Calculated properties

[r²SCAN] SrAuP (space group Immm), (100) facet, thickness t = 6.4 Å: surface energy = 0.94 J m⁻²
[LDA] InSnSb (space group R3m), (11-20) facet, thickness t = 8.5 Å (remark: doubtful: it includes the strain energy of another functional's geometry): surface energy = 0.48 J m⁻²
[PET-OMat-S (machine-learned potential)] ScZrRuCo (space group F-43m), (110) facet, thickness t = 8.9 Å: surface energy = 1.73 J m⁻²
[HSE] V5MoMn4 (space group P4/mmm), (101) facet, thickness t = 11.3 Å (remark: doubtful: it includes the strain energy of another functional's geometry): surface energy = 3.71 J m⁻²
[LDA] CaF2 (space group Fm-3m), (311) surface, 9.8 Å film (remark: doubtful: it includes the strain energy of another functional's geometry): surface energy = 1.06 J m⁻²; vs experimental value: CaF2 (fluorite, Fm-3m): surface energy = 0.45 J/m² (controlled cleavage)
[MACE-MPA-0 (machine-learned potential)] SmPdP (space group P6_3/mmc), (11-20) facet, thickness t = 6.2 Å: surface energy = 1.30 J m⁻²
[HSE] TiRhGe (space group P63/mmc), (11-20) surface, 8.6 Å film (remark: doubtful: it includes the strain energy of another functional's geometry): surface energy = 1.87 J m⁻²
[GGA-PBEsol] BaMgAu (space group P-62m), (10-10) facet, thickness t = 7.0 Å: surface energy = 0.63 J m⁻²
[LDA] Ti3GeC (space group Cmcm), (110) facet, thickness t = 6.0 Å (remark: doubtful: it includes the strain energy of another functional's geometry): surface energy = 2.83 J m⁻²
[MS-B86bl] NiCu2 (space group P-3m1), (0001) facet, thickness t = 18.4 Å: surface energy = 1.53 J m⁻²
[HSE] HfCoSi2 (space group Cmcm), (001) facet, thickness t = 7.8 Å (remark: doubtful: it includes the strain energy of another functional's geometry): surface energy = 1.75 J m⁻²
[vdW-DF3-opt2] CuIn2Sn2 (space group C2/c), (110) facet, thickness t = 11.2 Å (remark: doubtful: it includes the strain energy of another functional's geometry): surface energy = 0.63 J m⁻²
[PET-OMat-S (machine-learned potential)] Co2AlGe2 (space group P-3m1), (0001) facet, thickness t = 9.4 Å: surface energy = 0.95 J m⁻²
[HSE] platinum dibismuthide (space group Pnnm), (010) facet, thickness t = 10.2 Å (remark: doubtful: it includes the strain energy of another functional's geometry): surface energy = 0.67 J m⁻²
[SevenNet-l3i5 (machine-learned potential)] TiIrPdCu (space group F-43m), (110) surface, 4.3 Å film (remark: doubtful: the cells may differ in a second way, such as a distortion that only some of them made, so their differences needn't come from the stated change): surface energy = 1.29 J m⁻²
[HSEsol] V11Pt (space group Immm), (001) facet, thickness t = 18.7 Å (remark: doubtful: it includes the strain energy of another functional's geometry): surface energy = 3.34 J m⁻²
[HSEsol] BaIn2Ga (space group Amm2), (010) facet, thickness t = 10.1 Å (remark: doubtful: it includes the strain energy of another functional's geometry): surface energy = 0.56 J m⁻²
[EAM (force field)] PdNiCu (space group I4mm), (110) facet, thickness t = 5.6 Å: surface energy = 1.61 J m⁻²
[HSE] Sr2CN2F2 (space group P-3m1), (11-20) facet, thickness t = 8.0 Å: surface energy = 0.54 J m⁻²
[r²SCAN] SrCuInS3 (space group P21/m), (001) surface, 8.1 Å film: surface energy = 0.45 J m⁻²
[PET-OMAD-S (machine-learned potential)] Mg3La2Zn3 (space group R3m), (11-20) facet, thickness t = 5.0 Å: surface energy = 0.71 J m⁻²
[r²SCAN] Sc2Ag3 (space group I4/mmm), (110) surface, 4.9 Å film: surface energy = 1.17 J m⁻²
[SOGGA] In2Ga3AsSb4 (space group R3m), (11-20) facet, thickness t = 4.4 Å (remark: doubtful: it includes the strain energy of another functional's geometry): surface energy = 0.44 J m⁻²
[PET-MAD-S 1.6 (machine-learned potential)] CsRbBr2F2 (space group I4mm), (100) facet, thickness t = 8.3 Å: surface energy = 0.29 J m⁻²
[r2SCAN+SOC] HgGa4Sb4Te (space group R3m), (11-20) facet, thickness t = 8.7 Å (remark: doubtful: it includes the strain energy of another functional's geometry): surface energy = 0.44 J m⁻²
[MEAM (force field)] Ti5Pd (space group Cmmm), (100) surface, 8.7 Å film: surface energy = 2.63 J m⁻²
[PET-MAD-S 1.6 (machine-learned potential)] Ca2Cu3Ga (space group P63/mmc), (10-10) surface, 9.2 Å film: surface energy = 0.76 J m⁻²
[HSE] Mg2Cd3Se3Te2 (space group R3m), (11-20) facet, thickness t = 8.8 Å: surface energy = 0.29 J m⁻²
[LDA] galena (PbS) (space group Fm-3m), (110) surface, 6.3 Å film (remark: doubtful: it includes the strain energy of another functional's geometry): surface energy = 0.74 J m⁻²
[PBEsol+SOC] Co2TlSe2 (space group I4/mmm), (101) surface, 3.6 Å film: surface energy = 0.64 J m⁻²
[r2SCAN+D3(BJ)-ATM] La2Y2Ge2O (space group I4/mmm), (100) surface, 6.8 Å film: surface energy = 1.24 J m⁻²
[LDA] SnPo (space group F-43m), (110) facet, thickness t = 10.2 Å (remark: doubtful: the cells may differ in a second way, such as a distortion that only some of them made, so their differences needn't come from the stated change): surface energy = 0.12 J m⁻²